First-principles data

DFT-r2SCAN predicts that Rh3YGe2 (#191) has an Y 4d orbital occupancy per atom of 1.9, a normalized first moment of the occupied Y 4d projected density of states about E_F of -2.71 eV, a Rh 4d orbital occupancy per atom of 8.4, a normalized first moment of the occupied Rh 4d projected density of states about E_F of -2.88 eV, a Ge 4s orbital occupancy per atom of 1.3 and a normalized first moment of the occupied Ge 4s projected density of states about E_F of -9.78 eV. DFT-r2SCAN gives Ni2YGeSi (#107) an average atomic basin volume of yttrium from Bader analysis of 14.7 Å^3, an average atomic basin volume of nickel from Bader analysis of 14.0 Å^3, an average atomic basin volume of germanium from Bader analysis of 18.3 Å^3 and an average atomic basin volume of silicon from Bader analysis of 15.6 Å^3. DFT-r2SCAN predicts that HfZrCo2 (P4/mmm) has an intraband plasma frequency of 4.67 eV, an rms electron group velocity at E_F of 5.45 ×10⁵ m/s, a product of resistivity and mean free path of 12.8 ×10⁻¹⁶ Ω m², a minimum plasma frequency of 4.55 eV, a plasma frequency along the direction where it is highest of 4.73 eV and a best-axis ρλ of 12.4 ×10⁻¹⁶ Ω m². DFT-r2SCAN gives K2PbSe2O6 (#166) a V_zz at the Se nucleus of -33.3 ×10²¹ V/m², an EFG asymmetry parameter η at the Se site of 0.00, a V_zz at the O nucleus of 13.3 ×10²¹ V/m², an EFG asymmetry parameter η at the O site of 0.00, a modulus of the oxygen nuclear quadrupole coupling e²Qq/h of 8.25 MHz and a highest ν_NQR(O) of 2.47 MHz. DFT-r2SCAN predicts that RuPd12Pt3 (P4/mmm) has a Ru 4d orbital occupancy per atom of 7.0, a normalized first moment of the occupied Ru 4d projected density of states about E_F of -2.91 eV, a Pd 4d orbital occupancy per atom of 9.2, a normalized first moment of the occupied Pd 4d projected density of states about E_F of -2.74 eV, a Pt 5d orbital occupancy per atom of 9.0 and a normalized first moment of the occupied Pt 5d projected density of states about E_F of -2.89 eV. DFT-r2SCAN predicts that PtCo2Nb (#123) has a formation energy from the elements of -0.28 eV/atom. r2SCAN+U+rVV10 predicts that KCo2PdCl8 (P-1) has a calculated min. direct gap of 0.58 eV. DFT-r2SCAN predicts that CsCl-type PdY has a formation energy from the elements of -0.89 eV/atom. In experiments on PdY (phase not stated), the formation enthalpy is -190 kJ/mol (298 K, high temperature calorimetry).